Simulation summary

* tetragonal ZnMgSe₂ (space group P4̄m2), substitutional Al impurity at the Mg site, chemically ordered alloy, elemental reservoirs (Δμi = 0 for all species): HSE (remark: not checked against measurements) formation energy (EF = Eg/2) 0.50 eV, thermodynamically stable charge state at EF = E_VBM + Eg/2 1 e, formation energy (charge +1, Fermi level at VBM) -0.97 eV
* cubic TiSrO₃, substitutional Pt impurity at the Sr site, each chemical potential set to the energy per atom of the pure element: rev-vdW-DF2 with HSE06 band edges (remark: not checked against measurements) formation energy (EF = Eg/2) 8.01 eV, thermodynamically stable charge state at EF = E_VBM + Eg/2 0.00 e
* CdI2-type HfS₂, substitutional Ti impurity at the Hf site, each chemical potential set to the energy per atom of the pure element: r2SCAN+rVV10 with HSE06 band edges (remark: not checked against measurements) formation energy (EF = Eg/2) 1.02 eV, thermodynamically stable charge state at EF = E_VBM + Eg/2 0.00 e
* zinc-blende CdTe (space group F-43m), interstitial Al, with the pure elements as reservoirs: r2SCAN+rVV10 with HSE06 band edges (remark: a lower state may be missing; the guest may have taken a host atom's site; not checked against measurements) formation energy (EF = Eg/2) 1.71 eV, thermodynamically stable charge state at EF = E_VBM + Eg/2 2 e
* 3R-MoS₂, interstitial Mn, each chemical potential set to the energy per atom of the pure element: HSE (remark: a lower state may be missing; a hybrid suits this metal reservoir poorly; not checked against measurements) formation energy (EF = Eg/2) 0.17 eV, thermodynamically stable charge state at EF = E_VBM + Eg/2 2 e, formation energy (charge +2, Fermi level at VBM) -1.13 eV, formation energy (charge +1, Fermi level at VBM) -0.18 eV, formation energy (charge 0, Fermi level at VBM) 1.04 eV
* InAl3As4 (space group P-43m), interstitial B, an ordered alloy, with the pure elements as reservoirs: rev-vdW-DF2 with HSE06 band edges (remark: a lower state may be missing; not checked against measurements) formation energy (EF = Eg/2) 3.70 eV, thermodynamically stable charge state at EF = E_VBM + Eg/2 1 e
* tetragonal TiPbO₃, substitutional vanadium impurity at the Ti site, each chemical potential set to the energy per atom of the pure element: rev-vdW-DF2 with HSE06 band edges (remark: not checked against measurements) formation energy (EF = Eg/2) 2.09 eV, thermodynamically stable charge state at EF = E_VBM + Eg/2 1 e
* cubic CdMg₃Te₄ (space group P4̄3m), interstitial O, chemically ordered alloy, elemental reservoirs (Δμi = 0 for all species): HSE (remark: a lower state may be missing; not checked against measurements) formation energy (EF = Eg/2) -0.95 eV, thermodynamically stable charge state at EF = E_VBM + Eg/2 0.00 e, formation energy (charge +1, Fermi level at VBM) -1.11 eV, formation energy (charge 0, Fermi level at VBM) -0.95 eV, formation energy (charge -2, Fermi level at VBM) 1.84 eV